crystal  symmetry  case  method  remark  result
cubic intermetallic NiAl  No. 221  step along [011] on the Al-terminated (100) surface, unreconstructed, one layer high, from the vicinal (2 -1 1) surface with terraces 4.0 Å wide, lowest-energy edge termination in PBEsol at midway chemical potentials, whose least coordinated atom is Al with 6 neighbours, stoichiometric  PBEsol  the same calculation in r2SCAN+rVV10 missed its lab check  energy to form one repeat length of step edge 490 meV; step energy per unit length 121.1 meV/Å
hexagonal Ru  No. 194  close-packed steps, alternately of type A and type B, between (0001) terraces, unreconstructed, one layer high, from the vicinal (0 1 -1 12) surface with terraces 14.0 Å wide, mean of two alternating steps  r²SCAN+rVV10 on rescaled PBEsol geometries  this method missed its lab check; not converged with the slab's thickness or the k-mesh  energy to form one repeat length of step edge 618 meV; step energy per unit length 228.7 meV/Å
cobalt silicide (CoSi2)  -  close-packed ledge of type A, with a fourfold microfacet, on (111)-oriented surfaces, fluorite structure, unreconstructed, terrace ending in a whole Si-Co-Si layer, one layer high, from the vicinal (335) surface with terraces 11.9 Å wide, third lowest-energy edge termination in PBEsol at midway chemical potentials, whose least coordinated atom is Co with 4 neighbours, with 1 fewer Si atom per period than the crystal and its terraces would have  PBEsol  the same calculation in r2SCAN+rVV10 missed its lab check  E_step per period (μ halfway between the pure-element limits) 1525 meV; ledge energy per unit length at the centre of the chemical potential window set by the pure elements 405.9 meV/Å; step formation energy per period in the Co-rich limit (μ_Co of pure Co) 1087 meV; step formation energy per period in the Si-rich limit (μ_Si of pure Si) 1963 meV
cubic intermetallic RuAl  No. 221  step along [011] on the Al-terminated (100) surface, unreconstructed, one layer high, from the vicinal (5 -1 1) surface with terraces 10.5 Å wide, second lowest-energy edge termination in PBEsol at midway chemical potentials, whose least coordinated atom is Al with 4 neighbours, with 1 more Al atom per period than the crystal and its terraces would have  LDA on rescaled PBEsol geometries  the same calculation in r2SCAN+rVV10 missed its lab check  E_step per period (μ halfway between the pure-element limits) 1863 meV; ledge energy per unit length at the centre of the chemical potential window set by the pure elements 444.8 meV/Å; step formation energy per period in the Ru-rich limit (μ_Ru of pure Ru) 2491 meV; step formation energy per period in the Al-rich limit (μ_Al of pure Al) 1234 meV
cubic titanium nitride (TiN)  No. 225  type-B close-packed step edge with a triangular microfacet on the N-terminated (111) face, unreconstructed, one layer high, from the vicinal (553) surface with terraces 11.2 Å wide, lowest-energy edge termination in PBEsol at midway chemical potentials, whose least coordinated atom is N with 3 neighbours, with 0.67 fewer N atoms per period than the crystal and its terraces would have  RPBE on rescaled PBEsol geometries  the same calculation in r2SCAN+rVV10 missed its lab check; a single point with large forces left, so relaxing it would change the energy; the unreconstructed terrace may be unstable against steps  E_step per period (μ halfway between the pure-element limits) -541 meV; ledge energy per unit length at the centre of the chemical potential window set by the pure elements -178.6 meV/Å; step formation energy per period in the Ti-rich limit (μ_Ti of pure Ti) -1563 meV; step formation energy per period in the N-rich limit (μ_N of pure N) 482 meV
tungsten silicide (WSi2)  -  step edge parallel to [1-10] between (110) terraces, C11b structure, unreconstructed, one layer high, from the vicinal (2 2 -1) surface with terraces 15.6 Å wide, third lowest-energy edge termination in PBEsol at midway chemical potentials, whose least coordinated atom is W with 5 neighbours, with 1 fewer Si atom per period than the crystal and its terraces would have  RPBE on rescaled PBEsol geometries  the same calculation in r2SCAN+rVV10 missed its lab check; the unreconstructed terrace may be unstable against steps  E_step per period (μ halfway between the pure-element limits) 1523 meV; ledge energy per unit length at the centre of the chemical potential window set by the pure elements 332.2 meV/Å; step formation energy per period in the W-rich limit (μ_W of pure W) 1292 meV; step formation energy per period in the Si-rich limit (μ_Si of pure Si) 1754 meV
hexagonal Ti  No. 194  close-packed steps, alternately of type A and type B, between (0001) terraces, unreconstructed, one layer high, from the vicinal (01-16) surface with terraces 7.5 Å wide, mean of two alternating steps  RPBE on rescaled PBEsol geometries  the same calculation in r2SCAN+rVV10 missed its lab check  energy to form one repeat length of step edge 215 meV; step energy per unit length 72.3 meV/Å
NiSi2  -  open step along [11-2] on the (111) surface, fluorite structure, unreconstructed, terrace ending in a whole Si-Ni-Si layer, one layer high, from the vicinal (132) surface with terraces 7.6 Å wide, lowest-energy edge termination in PBEsol at midway chemical potentials, whose least coordinated atom is Si with 5 neighbours, stoichiometric  r²SCAN+rVV10 on rescaled PBEsol geometries  this method missed its lab check  energy to form one repeat length of step edge 1176 meV; step energy per unit length 178.6 meV/Å